Relaxed structures from a DFT study of Mo at the coincidence interface of Rh(111) with N-terminated TiN(111)

They can include metastable forms and reference structures, such as a clean host or a free molecule. Learned potentials proposed many of the starting structures, and made any amorphous part.

A slab (MoN52Rh96Ti39, net moment 4 μB), relaxed in r2SCAN with the first 42 atoms held:
188
Lattice="10.7495 0 0 -5.3747 9.3093 0 0 0 32.72" pbc="T T F"
Ti 4.55 0.288 12.48
Ti 7.422 0.958 12.477
Ti -0.469 1.658 12.48
Ti 2.421 2.4 12.529
Ti 5.373 3.112 12.477
Ti 8.263 3.81 12.477
Ti 0.378 4.551 12.488
Ti 3.299 5.223 12.488
Ti 6.228 5.936 12.48
Ti -1.627 6.724 12.529
Ti 1.257 7.416 12.488
Ti 4.141 8.067 12.529
Ti -3.73 8.833 12.622
N 0.759 2.892 13.415
N 3.698 3.566 13.418
N -1.256 5.034 13.418
N 1.645 5.73 13.367
N 4.545 6.382 13.415
N -0.37 7.916 13.415
N 2.493 8.59 13.418
N 2.907 0.768 13.537
N 5.789 1.435 13.547
N 8.667 2.158 13.547
N 6.601 4.289 13.547
N -3.284 7.118 13.537
N 5.31 9.304 13.537
Rh 4.339 1.011 15.246
Rh 9.76 1.114 15.246
Rh 6.96 5.757 15.246
Rh 1.761 1.071 15.317
Rh 6.95 1.084 15.296
Rh 8.39 3.339 15.296
Rh 0.394 3.373 15.324
Rh 3.078 3.438 15.32
Rh 5.717 3.459 15.296
Rh -1.057 5.635 15.32
Rh 1.645 5.73 15.347
Rh 4.311 5.826 15.324
Rh -2.448 7.959 15.317
Rh 0.228 7.992 15.324
Rh 2.913 8.118 15.32
Rh 5.621 8.16 15.317
Mo -0.42 1.663 5.489
N 8.746 2.125 6.34
N 0.764 2.805 6.35
N -0.022 0.07 6.352
N 2.859 0.723 6.541
N 5.802 1.442 6.486
N 3.689 3.577 6.485
N 6.616 4.282 6.484
N -1.248 4.991 6.53
N 1.643 5.699 6.485
N 4.553 6.463 6.486
N -3.339 7.181 6.499
N -0.426 7.879 6.478
N 2.495 8.608 6.53
Ti 4.154 1.922 7.275
Ti 7.023 2.631 7.316
Ti 2.06 4.053 7.314
Ti 4.95 4.771 7.256
Ti -2.937 5.508 7.278
Ti 0.003 6.224 7.274
Ti 2.888 6.891 7.269
Ti 5.77 7.635 7.33
Ti -2.068 8.334 7.292
Ti 0.801 9.072 7.274
Ti 8.997 0.387 7.525
Ti 1.359 1.152 7.534
Ti -0.871 3.472 7.512
N 5.358 3.101 8.747
N 4.549 0.238 8.789
N 7.437 0.962 8.76
N -0.421 1.663 8.824
N 2.465 2.388 8.775
N 8.254 3.814 8.759
N 0.408 4.524 8.764
N 3.3 5.256 8.751
N 6.2 5.971 8.762
N -1.67 6.703 8.789
N 1.219 7.387 8.778
N 4.138 8.111 8.77
N -3.739 8.833 8.789
Ti 5.825 1.414 9.924
Ti 3.722 3.53 9.919
Ti 6.623 4.305 9.918
Ti -1.277 5.03 9.948
Ti 1.613 5.711 9.91
Ti 4.513 6.446 9.916
Ti -0.415 7.886 9.934
Ti 10.738 0.014 10.022
Ti 2.891 0.714 9.985
Ti 8.687 2.151 9.986
Ti 0.79 2.848 9.992
Ti -3.319 7.201 9.964
Ti 2.485 8.597 9.957
N 2.063 4.055 11.116
N 4.961 4.769 11.125
N -0.009 6.219 11.13
N 2.888 6.905 11.124
N 9.074 0.473 11.177
N 1.242 1.183 11.201
N 4.145 1.916 11.159
N 7.015 2.632 11.155
N -0.844 3.348 11.161
N -2.917 5.495 11.161
N 5.782 7.637 11.179
N -2.079 8.355 11.19
N 0.808 9.078 11.152
Rh 0.305 0.336 17.486
Rh 3.019 0.281 17.485
Rh 5.674 0.288 17.486
Rh 8.349 0.324 17.488
Rh -1.029 2.633 17.488
Rh 1.682 2.632 17.503
Rh 4.361 2.63 17.488
Rh 7.021 2.627 17.511
Rh -2.397 4.929 17.487
Rh 0.308 4.948 17.509
Rh 2.993 4.964 17.507
Rh 5.666 4.964 17.488
Rh -1.056 7.248 17.503
Rh -3.761 7.265 17.483
Rh 1.637 7.281 17.507
Rh 4.311 7.313 17.504
Rh 0.303 1.847 19.677
Rh 2.991 1.848 19.688
Rh 5.676 1.851 19.679
Rh 8.365 1.852 19.68
Rh -1.044 4.178 19.683
Rh 1.646 4.175 19.694
Rh 4.335 4.178 19.683
Rh 7.02 4.18 19.679
Rh -2.39 6.507 19.687
Rh 0.298 6.509 19.694
Rh 2.992 6.51 19.694
Rh 5.68 6.51 19.678
Rh -3.729 8.833 19.68
Rh -1.047 8.835 19.678
Rh 1.646 8.837 19.683
Rh 4.336 8.837 19.689
Rh 1.647 1.077 21.891
Rh 4.337 1.074 21.888
Rh 7.023 1.078 21.891
Rh 9.71 1.08 21.888
Rh 0.302 3.407 21.887
Rh 2.992 3.402 21.89
Rh 5.678 3.402 21.891
Rh 8.363 3.405 21.891
Rh -1.042 5.731 21.89
Rh 1.647 5.731 21.89
Rh 4.332 5.728 21.887
Rh 7.018 5.73 21.888
Rh -2.384 8.058 21.89
Rh 0.307 8.059 21.887
Rh 2.991 8.06 21.891
Rh 5.677 8.058 21.89
Rh 0.303 0.302 24.069
Rh 2.99 0.299 24.069
Rh 5.678 0.299 24.069
Rh 8.367 0.302 24.07
Rh -1.041 2.63 24.069
Rh 1.644 2.628 24.068
Rh 4.332 2.625 24.069
Rh 7.02 2.628 24.07
Rh -2.388 4.958 24.069
Rh 0.3 4.957 24.073
Rh 2.989 4.954 24.072
Rh 5.675 4.955 24.069
Rh -3.731 7.284 24.069
Rh -1.042 7.284 24.068
Rh 1.647 7.284 24.073
Rh 4.334 7.282 24.068
Rh 0.304 1.853 26.222
Rh 2.994 1.852 26.223
Rh 5.68 1.853 26.224
Rh 8.366 1.853 26.224
Rh -1.039 4.179 26.224
Rh 1.649 4.179 26.223
Rh 4.337 4.179 26.224
Rh 7.023 4.179 26.224
Rh -2.383 6.506 26.223
Rh 0.304 6.507 26.223
Rh 2.993 6.507 26.223
Rh 5.679 6.507 26.223
Rh -3.726 8.835 26.223
Rh -1.038 8.835 26.223
Rh 1.649 8.836 26.224
Rh 4.336 8.836 26.223
